First-principles data

clean W(110) surface after addition of 4.7 Cl/nm², recoil ejection of WCl from the surface, kick along the outward normal to the group WCl as a whole with ligands that it shared with its neighbours, which has 10 W-W, 1 W-Cl and 2 Cl-W bonds to the surface and whose W lies 1.83 Å below the highest atom, 0.85 nm² cell at 0 K, one trajectory after a recoil of 13.84 eV
functional: r2SCAN molecular dynamics
magnetization integrated over the atomic spheres of the WCl at 15.72 fs: 0.00 μB
magnetization integrated over the atomic spheres of the WCl at 32.84 fs: 0.00 μB
magnetization integrated over the atomic spheres of the WCl at 52 fs: 1.85 μB
magnetization integrated over the atomic spheres of the WCl at 69.56 fs: 2.41 μB
magnetization integrated over the atomic spheres of the WCl at 95.32 fs: 3.21 μB
magnetization integrated over the atomic spheres of the WCl at 124.28 fs: 3.59 μB